First-principles data

orthorhombic Pb3TiO5 (Pmm2) by at 0 K, r2SCAN+rVV10 -> maximum rij^S 5.06 pm/V, highest clamped EO figure of merit n³r 75.2 pm/V, maximum clamped electro-optic figure of merit n³r/ε (ε along the field) 4.34 pm/V
wurtzite beryllia (P6_3mc) by at 0 K, r2SCAN -> maximum rij^S 1.38 pm/V, maximum ratio of clamped n³r to the dielectric constant in the field direction 0.95 pm/V, clamped n³r along the optimal direction 7.13 pm/V
stannite-type Cu2CdSiTe4 by at 0 K, r2SCAN+rVV10 -> maximum rij^S 7.31 pm/V, highest clamped EO figure of merit n³r 257.3 pm/V, maximum clamped electro-optic figure of merit n³r/ε (ε along the field) 20.58 pm/V
Be2PN3 (Cmc21) by at 0 K, r2SCAN -> maximum rij^S 0.81 pm/V, maximum ratio of clamped n³r to the dielectric constant in the field direction 0.81 pm/V, clamped n³r along the optimal direction 7.64 pm/V
Cd3PCl3 (Pm) by at 0 K, r2SCAN -> maximum rij^S 6.75 pm/V, clamped n³r along the optimal direction 53.4 pm/V, maximum ratio of clamped n³r to the dielectric constant in the field direction 7.21 pm/V
monoclinic gallium sesquisulfide (Cc) by at 0 K, r2SCAN -> maximum rij^S 4.33 pm/V, maximum ratio of clamped n³r to the dielectric constant in the field direction 5.03 pm/V, clamped n³r along the optimal direction 56.2 pm/V
(C2H7ON4)(C2N3) (C2/c) by at 0 K, the Pockels tensor -> maximum rij^S 0.00 pm/V, maximum clamped electro-optic figure of merit n³r/ε (ε along the field) 0.00 pm/V, highest clamped EO figure of merit n³r 0.00 pm/V
tetragonal copper(I) azide (CuN3) (I4_1/amd) by at 0 K, the Pockels tensor -> maximum rij^S 0.00 pm/V, maximum clamped electro-optic figure of merit n³r/ε (ε along the field) 0.00 pm/V, highest clamped EO figure of merit n³r 0.00 pm/V
tetragonal Cu2MgSiTe4 (I-42m) by at 0 K, r2SCAN+rVV10 -> maximum rij^S 5.83 pm/V, highest clamped EO figure of merit n³r 163.9 pm/V, maximum clamped electro-optic figure of merit n³r/ε (ε along the field) 15.36 pm/V
GaAl2N3 (Cm) by at 0 K, r2SCAN -> maximum rij^S 1.65 pm/V, maximum ratio of clamped n³r to the dielectric constant in the field direction 1.76 pm/V, clamped n³r along the optimal direction 16.7 pm/V
monoclinic Cd3PI3 (Pm) by at 0 K, r2SCAN -> maximum rij^S 8.30 pm/V, maximum ratio of clamped n³r to the dielectric constant in the field direction 10.81 pm/V, clamped n³r along the optimal direction 90.3 pm/V
YBO2Se (Cmc21) by at 0 K, r2SCAN+rVV10 -> maximum rij^S 0.69 pm/V, highest clamped EO figure of merit n³r 6.4 pm/V, maximum clamped electro-optic figure of merit n³r/ε (ε along the field) 0.587 pm/V
tetragonal magnesium germanium phosphide (MgGeP2) (I-42d) by at 0 K, r2SCAN -> maximum rij^S 3.54 pm/V, maximum clamped electro-optic figure of merit n³r/ε (ε along the field) 8.13 pm/V, highest clamped EO figure of merit n³r 86.0 pm/V
tetragonal Mg3ZnTe4 (I-42m) by at 0 K, r2SCAN+rVV10 -> maximum rij^S 2.30 pm/V, highest clamped EO figure of merit n³r 30.1 pm/V, maximum clamped electro-optic figure of merit n³r/ε (ε along the field) 3.80 pm/V
rhombohedral Nb3TeI7 (R3m) by at 0 K, r2SCAN+rVV10 -> maximum rij^S 11.51 pm/V, highest clamped EO figure of merit n³r 155.3 pm/V, maximum clamped electro-optic figure of merit n³r/ε (ε along the field) 26.40 pm/V
Tm3Sb5O12 (I-43m) by at 0 K, r2SCAN -> maximum rij^S 2.99 pm/V, maximum ratio of clamped n³r to the dielectric constant in the field direction 1.69 pm/V, clamped n³r along the optimal direction 30.3 pm/V
monoclinic InGe3C3N (Pm) by at 0 K, r2SCAN -> maximum rij^S 0.64 pm/V, maximum ratio of clamped n³r to the dielectric constant in the field direction 1.16 pm/V, clamped n³r along the optimal direction 13.3 pm/V
cubic lithium tetracyanoborate (LiBC4N4) (P-43m) by at 0 K, r2SCAN+rVV10 -> maximum rij^S 1.32 pm/V, highest clamped EO figure of merit n³r 4.2 pm/V, maximum clamped electro-optic figure of merit n³r/ε (ε along the field) 1.52 pm/V
Al2GeSe (I-42d) by at 0 K, r2SCAN+rVV10 -> maximum rij^S 2.39 pm/V, highest clamped EO figure of merit n³r 66.4 pm/V, maximum clamped electro-optic figure of merit n³r/ε (ε along the field) 5.49 pm/V
Cd3ZnS4 (P-43m) by at 0 K, r2SCAN -> maximum rij^S 3.42 pm/V, maximum clamped electro-optic figure of merit n³r/ε (ε along the field) 4.88 pm/V, highest clamped EO figure of merit n³r 44.2 pm/V
LaGaOSe2 (Pca21) by at 0 K, r2SCAN -> maximum rij^S 1.57 pm/V, maximum ratio of clamped n³r to the dielectric constant in the field direction 1.49 pm/V, clamped n³r along the optimal direction 25.0 pm/V
LiIn4AlSe8 (P-42m) by at 0 K, r2SCAN+rVV10 -> maximum rij^S 5.64 pm/V, highest clamped EO figure of merit n³r 86.7 pm/V, maximum clamped electro-optic figure of merit n³r/ε (ε along the field) 8.28 pm/V
tetragonal MgZnSiTe4 (I-4) by at 0 K, r2SCAN -> maximum rij^S 5.68 pm/V, highest clamped EO figure of merit n³r 116.5 pm/V, maximum clamped electro-optic figure of merit n³r/ε (ε along the field) 11.90 pm/V
zincblende cadmium sulphide by at 0 K, r2SCAN+rVV10 -> maximum rij^S 3.64 pm/V, clamped n³r along the optimal direction 46.8 pm/V, maximum ratio of clamped n³r to the dielectric constant in the field direction 5.26 pm/V
Nd3AgGeSe7 (P63) by at 0 K, r2SCAN -> maximum rij^S 0.67 pm/V, maximum clamped electro-optic figure of merit n³r/ε (ε along the field) 0.99 pm/V, highest clamped EO figure of merit n³r 15.9 pm/V
orthorhombic potassium tritelluride (K2Te3) (Cmc2_1) by at 0 K, r2SCAN+rVV10 -> maximum rij^S 68.97 pm/V, highest clamped EO figure of merit n³r 3539.4 pm/V, maximum clamped electro-optic figure of merit n³r/ε (ε along the field) 172.9 pm/V
tetragonal K2NaTiOF5 (I4) by at 0 K, r2SCAN -> maximum rij^S 2.64 pm/V, maximum ratio of clamped n³r to the dielectric constant in the field direction 1.33 pm/V, clamped n³r along the optimal direction 9.4 pm/V
hexagonal Mg(SH)Cl (P6_3mc) by at 0 K, r2SCAN+rVV10 -> maximum rij^S 2.24 pm/V, highest clamped EO figure of merit n³r 11.5 pm/V, maximum clamped electro-optic figure of merit n³r/ε (ε along the field) 2.82 pm/V
chalcopyrite BeSnAs2 by at 0 K, r2SCAN -> maximum rij^S 1.38 pm/V, maximum clamped electro-optic figure of merit n³r/ε (ε along the field) 4.20 pm/V, highest clamped EO figure of merit n³r 55.3 pm/V
orthorhombic NaY(SeO3)2 (Pna2_1) by at 0 K, r2SCAN+rVV10 -> maximum rij^S 0.70 pm/V, highest clamped EO figure of merit n³r 4.2 pm/V, maximum clamped electro-optic figure of merit n³r/ε (ε along the field) 0.428 pm/V
trigonal AlSiCN (P3m1) by at 0 K, r2SCAN+rVV10 -> maximum rij^S 1.38 pm/V, highest clamped EO figure of merit n³r 17.0 pm/V, maximum clamped electro-optic figure of merit n³r/ε (ε along the field) 1.66 pm/V
cubic Ag4(SO4)Te (P2_13) by at 0 K, r2SCAN -> maximum rij^S 2.58 pm/V, maximum clamped electro-optic figure of merit n³r/ε (ε along the field) 3.59 pm/V, highest clamped EO figure of merit n³r 41.3 pm/V